Simulation summary

* wurtzite GaN with Be on 4.17% of the cation sites and Zr on 4.17% of the cation sites, stress-free, one quasi-random Ga44Be2Zr2N48 cell: r²SCAN+rVV10 mean in-plane Born effective charge of N (plane normal to c) -2.66 e, mean c-axis Born effective charge of N -2.80 e